Simulation summary

Formula & Space group & System & measured & Method & Remark & Result \\
\hline
Br2 Cl4 S1 Tl2 & I4/mmm & - & - & HSE06 hybrid DFT & - & density 4.768 g/cm^3; average nearest-neighbor distance 2.621 Å; cell parameter a 7.132 Å; unit cell dimension c 10.17 Å; average nearest-neighbor distance at the 6-coordinate S site 2.359 Å \\
Ag3 Hf1 K1 Te4 & P-43m & - & - & r2SCAN meta-GGA & - & calculated bandgap energy 1.8 eV \\
C5H3Br2N & Fmm2 & - & - & DFT-LDA & - & minimum optical phonon frequency ω_min at the Γ point (imaginary modes negative) 37.71 1/cm \\
MgTaCo4Ga2 & P4/mmm & - & - & r2SCAN meta-GGA & doubtful: two programs disagree under PBEsol & extinction coefficient at 589 nm 2.678; extinction coefficient at 193 nm 1.979 \\
C8H20Cu2I2N4S4 & P-1 & at 0.5 GPa & - & HSE06+D3(BJ) & doubtful & directionally averaged hole effective mass (harmonic mean) 6.110 m_0 \\
Ag2ZnSnS4 (silver zinc tin sulfide) & Aem2 & - & Ag2ZnSnS4 (pirquitasite, I-4): density = 4.822 g/cm³ (calculated from X-ray cell, X-ray diffraction) & DFT (PBEsol) & - & density 4.907 g/cm^3; average nearest-neighbor distance 2.378 Å; cell parameter a 8.058 Å; unit-cell parameter b 7.985 Å; unit cell dimension c 11.11 Å \\
Fe3 Mn2 Ni6 Pd1 & Pmm2 & - & - & r2SCAN meta-GGA & - & calculated bandgap energy 0.0 eV \\
Ta6AlGa & Amm2 & - & - & SevenNet-0 (machine-learned potential) & doubtful: it relaxed to a cell whose proportions differ from the given one's by over 8% & ΔEf -0.1 eV atom⁻¹ \\
O8 Sr2 Ti3 & C2/m & - & - & r2SCAN meta-GGA & - & average volume per atom 13 Å3/atom \\
Br1 I2 Ti1 & Ama2 & +3% [010] uniaxial strain & - & r2SCAN+D3(BJ) & - & longest I bond length in the first coordination shell 2.796 Å; ⟨ε⊥⟩ -0.341 % \\
Cu2HgSiSe2Te2 & Ama2 & - & - & PET-MAD-S 1.6 (machine-learned potential) & - & bulk elastic modulus 56 GPa \\
Ca3 O4 Zn1 & Amm2 & - & - & evGW0@r2SCAN & - & photon energy at which the absorption coefficient reaches 10 μm⁻¹ 5.204 eV; spectral reflectance at 589 nm 7.349 %; n(589 nm) 1.744; extinction coefficient at 589 nm 0.000; n(193 nm) 1.895; extinction coefficient at 193 nm 0.269 \\